Calculated properties

## Si, Os at an interstitial site (Osᵢ), charge 0, spin 1, about Td symmetry, nucleus: Si with 4 Si at 2.36 Å, 6.08 Å from the atom with the most spin, mean of 24 alike
DD-PBE0 on HSE06 geometries results
remark: the isotropic part lacks core polarization
isotropic ²⁹Si hyperfine parameter A_iso: -1.90 MHz
²⁹Si anisotropic HFCC A_aniso (A∥ = A_iso + 2A_aniso): -0.37 MHz

## the aqueous cleavage of the Si-N bond of Si(NH2)3-NHSiH3 (a cluster model of silicon nitride) by acetic acid, 3 further explicit waters, etchant at 1 mol/L, associative path
r²SCAN-D4/SMD//B3LYP-D4 results
remark: this method missed its lab check; probably overstates the barrier, as another protonated group would leave first; ωB97M-V's Si-N barriers are far below those from measured etch rates
Gibbs energy of activation at 25 °C taken as the largest increase from the reactants or any preceding minimum on or off the reaction path: 89.1 kJ/mol
common logarithm of the transition-state theory (TST) rate per bond per second in 1 molar etchant at 25 °C: -2.8

## bare Ru(0001) vs. a-Ta₂O₅ (4.7 OH/nm²), initial uptake of tricarbonyl(trimethylenemethane)ruthenium after the inhibitor 3-hexyne (100 Pa; a layer with a one-molecule gap in each cell wherever it stays), precursor partial pressure 10 Pa
transition-state theory on optB88-vdW//r²SCAN+rVV10 (no better than guessing on published processes) results
remark: r2SCAN+rVV10 missed its lab check on sticking probabilities; first steps on ideal surfaces, not a film's selectivity; one patch of a glass that a learned potential made; the limits are for a further step that takes 1 s or no time; the slab has a lower form; this approach missed its lab check on selectivity; uptake on Ru(0001) is rough; uptake on Ta2O5 may be too low
lower bound on the base-10 logarithm of the uptake rate on Ru(0001) relative to Ta₂O₅ at 150 °C: -9.9
lower bound on the base-10 logarithm of the uptake rate on Ru(0001) relative to Ta₂O₅ at 250 °C: -8.1
lower bound on the base-10 logarithm of the uptake rate on Ru(0001) relative to Ta₂O₅ at 350 °C: -6.9
upper limit of the common logarithm of the uptake rate on Ru(0001) divided by that on Ta₂O₅, 150 °C: -8.0
upper limit of the common logarithm of the uptake rate on Ru(0001) divided by that on Ta₂O₅, 250 °C: -4.0
upper limit of the common logarithm of the uptake rate on Ru(0001) divided by that on Ta₂O₅, 350 °C: -2.0

## AlEt3 adsorbed on bare RuAl(110), associative (non-dissociative) adsorption at 1.00 nm⁻²
r²SCAN+rVV10 results
d(Al_ads–Al_surf), shortest: 2.69 Å
shortest Al(adsorbate)-Ru(surface) bond length: 2.50 Å
shortest C(adsorbate)-Ru(surface) bond length: 2.31 Å
shortest H(adsorbate)-Ru(surface) bond length: 2.02 Å
largest change in Al–C bond distance upon adsorption: 0.241 Å
largest change in C–H bond distance upon adsorption: 0.038 Å

## clean NiSi(010) surface (indexed in Pnma with b as the shortest axis), C atom (bonded to O and Mo, and to Si and Ni of the surface) of intact adsorbed Mo(CO)6, adsorbed at an areal density of 0.89/nm²
r²SCAN ΔSCF on r²SCAN+rVV10 geometries results
remark: its lab check passed, but had no case like this; the thin slab distorts; the surface is metastable, as it has a lower form; at best metastable, as a reacted form is lower; a bond of the surface opens
Fermi-referenced C 1s XPS binding energy calibrated to a single measured peak: 284.04 eV

## reaction Sc(N(CH3)2)2* → Sc(N(CH3)2)* + N(CH3)2* on Al/Sc-terminated Al3Sc(111)
rev-vdW-DF2 results
TS Sc···N distance (bond cleavage): 4.30 Å
imaginary frequency of the transition state (magnitude, rigid slab): 33 cm-1
transition-state net Bader charge of the adsorbate: -0.11 e
ZPE correction to the forward barrier: -0.01 eV

## hydroxylated monoclinic HfO2(-111), with 2.3 terminal OH and 2.3 bridging OH per nm², N atom (in C12H30HfN3; bonded to 2 C and Hf, and to Hf of the surface; one of 2 alike) of the adsorbed product of the step O-H* + Hf(NEt2)4 → O-Hf(NEt2)3* + HNEt2, coverage 0.76 per nm²
PBEsol ΔSCF on r²SCAN+rVV10 geometries results
remark: its lab check passed, but had no case like this; the product may have lower forms
N 1s core-level binding energy (CLBE, from the surface's pre-adsorption vacuum level, aligned to one measured peak): 403.00 eV

## ZrO₂:Ce (Pca2₁, Ce on 6.25% of cation sites), ε_biax = +1%, (001) film, one Zr₃₀Ce₂O₆₄ SQS, monodomain, axes: 1 long, 3 along P (P = 0 in fluorite)
r²SCAN+rVV10 results
remark: not checked against measurements
out-of-plane d33,f of a substrate-clamped film: -5.94 pm/V

## reaction NbFCl₂(g) → NbFCl(g) + Cl(g)
PBE0-D3(BJ)//ωB97X-D3(BJ) results
remark: not checked against measurements
bond dissociation energy at 0 K: 4.39 eV

## the gas-phase dissociation Hthd → (CH3)3CC(OH)CHCO + tBu, parent molecule: 2,2,6,6-tetramethyl-3,5-heptanedione (enol)
B2GP-PLYP-D3(BJ)//ωB97X-D3(BJ) results
remark: not checked against measurements
bond dissociation energy at 0 K: 3.50 eV

## the reaction MoCl5* → MoCl4* + Cl* on Mo(110) precovered with 3.6 C2H5 per nm², 1.12 nm² cell
optB88-vdW//rev-vdW-DF2 results
remark: the same calculation in rev-vdW-DF2 missed its lab check on clean surfaces' barriers; only an estimate, as no saddle converged; further bonds break past the saddle
ETS relative to the gas-phase reactant: -5.65 eV

## organosilicate glass (SiCOH) with 25% of its bridges as Si-CH₂-Si (Si₃₂C₁₆O₄₈H₃₂ model), reaction Si-O + H2O → Si-OH + H-O of one molecule with one Si-O bond, one scissile bond of 1.63 Å selected for a low-lying transition state, with 4 O around the target Si and 2 Si around the leaving O, whose other bond is at 134° to it
r²SCAN on r²SCAN+rVV10 geometries results
remark: barely checked against measurements; the glass is a bond-switching model; probably about 0.2 eV too low, to judge by coupled cluster on molecules
TS energy (relative to the isolated molecule and bare glass): 1.02 eV
ΔE‡ relative to the molecule's lowest minimum beside the bond: 1.39 eV

## 180° DW on (314̄0) in wurtzite-type LiI, IDB* model, kink interval 3½ cells, step mechanism: kink motion
r²SCAN+rVV10 results
remark: not checked against measurements
domain wall formation energy per unit area: 31.2 mJ/m²
activation energy per unit area for moving the entire domain wall one step: 15.6 mJ/m²
critical field for barrierless motion of the entire domain wall at 0 K: 15 MV/cm
change in polarization across the domain wall: 44.7 μC/cm²

## amorphous In-Ga-Zn oxide (In:Ga:Zn = 4:1:1), O atom (bonded to 2 In and 1 Ga at 1.80 to 2.23 Å), defect-free, quenched sample 1
HSE06 on r²SCAN geometries results
remark: such values missed their lab check; a learned potential made the glass
¹⁷O C_Q: 4.88 MHz

## reaction Co(CH2CHCH2)(CO)3* → Co(CH2CHCH2)(CO)2* + CO* on Co/Si-terminated CoSi(100) precovered with 3.8 CO per nm², 1.56 nm² surface supercell
rev-vdW-DF2 results
remark: this method missed its lab check on clean surfaces' barriers; an adsorbed state may be short-lived; the barrier may be too high, as the path starts above the reactants' lowest state; an earlier saddle may be higher
reverse barrier referenced to the products adsorbed separately: 2.38 eV

## O-precovered Ru(0001) (0.25 ML, hcp sites, 2×2), surface Ru atom (bonded to O and 9 Ru, and to O of the adsorbate; 1.1 Å below the adsorbate-free surface's top heavy atom; one of 2 alike) beside intact adsorbed MoO2Cl2, adsorbed at an areal density of 0.99/nm²
PBEsol ΔSCF on r²SCAN+rVV10 geometries results
remark: its lab check passed, but had no case like this; at best metastable, as a reacted form is lower
Fermi-referenced Ru 3d5/2 XPS binding energy calibrated to a single measured peak: 280.15 eV
Ru 3d5/2 BE shift from the substrate signal: 0.15 eV

## alpha-Pt₂Si
PBEsol + Boltzmann transport results
remark: the same calculation in r2SCAN missed its lab check
a-axis phonon-limited resistivity at 673 K: 11.2 μΩ·cm
ρph along the c axis at 673 K: 8.00 μΩ·cm
ρph,avg at 673 K (average over directions): 9.86 μΩ·cm

## aqueous oxidation of the Si-B bond of Si(OH)3-BH3⁻ (a cluster model of boron-doped silicon) by peracetic acid, single-step oxidation in 1 M etchant, 3 extra water molecules treated explicitly
B3LYP-D4/C-PCM results
remark: this method missed its lab check
G(top) − G(bottom) at 25 °C for the two points that set the ωB97M-V barrier: 79.1 kJ/mol

## freestanding ZrO₂ membrane with (111) faces and 5 cation layers, derived from the polar oIII polymorph (Pca2_1), c-axis polarization, substitution of 2 F for one O on both sides of the slab (4 per side, cell area 46 Å²)
r²SCAN+rVV10 results
remark: not checked against measurements
average Bader charge per cation in cation layer 1 from the P+ surface: 2.74 e
average Bader charge per cation in cation layer 2 from the P+ surface: 2.68 e
average Bader charge per cation in cation layer 3 from the P+ surface: 2.68 e
average Bader charge per cation in cation layer 4 from the P+ surface: 2.69 e
average Bader charge per cation in cation layer 5 from the P+ surface: 2.76 e

## low quartz (SiO₂), Nb replacing Si (Nb_Si)
DD-RSH-CAM results
remark: this method missed its lab check on levels
emission linewidth at 300 K for hole capture by the 0 charge state: 0.98 eV

## low-density non-crystalline InGaZnO₄ (mass density 5.24 g/cm³), O atom (bonded to 1 In, 1 Ga and 2 Zn; 3.95 Å from the defect) at an O vacancy holding one H (charge -1; as H on metal; the missing O was bonded to 1 Ga and 2 Zn; nearest metals Zn at 1.3 Å, Zn at 1.6 Å, Ga at 1.7 Å, In at 3.1 Å and Zn at 3.5 Å)
r2SCAN meta-GGA results
remark: not checked against measurements; a learned potential made the glass; metals trap two of the electrons, and in HSE06 such forms are almost never as stable as charge +1; without the cell's charged background, about 0.2 eV higher per unit of positive charge; with the core hole its sign may differ
initial-state O 1s core-level shift (CLS) from the mean O binding energy in the defect-free film: -0.03 eV
initial-state O 1s core-level shift (CLS) from the same atom's binding energy in the pristine structure: 0.03 eV

## perovskite-structured CaTiO₃, film with -1% biaxial strain in the (001) plane, Pm symmetry, pseudocubic frame with a ≤ b
DFT (PBEsol) results
remark: the same calculation in PBEsol on the r2SCAN+rVV10 structure missed its lab check
optical dielectric constant ε_opt (E ∥ a): 6.24
electronic dielectric constant ε∞ along b: 6.23
optical dielectric constant along the c axis: 6.05

## Ru₂Al₃ in No. 139, structure type Os₂Al₃, tensile axis ∥ [100], other σij = 0
r2SCAN meta-GGA results
remark: not checked against measurements
engineering strain at the peak of the tensile stress–strain curve: 12.5 %

## the aqueous cleavage of the Ge-Ge bond of Ge(SiH3)2(OH)-GeH3 (a cluster model of SiGe) by HF, 3 further explicit waters, etchant at 1 mol/L, an alternative to the lowest path found, direct path with no adduct
ωB97M-V/SMD//B3LYP-D4 results
remark: this method missed its lab check; ωB97M-V's barriers for Ge and SiGe are far above those from measured etch rates
maximum Gibbs energy rise from the reactants or any minimum to a later transition state at 25 °C: 140.3 kJ/mol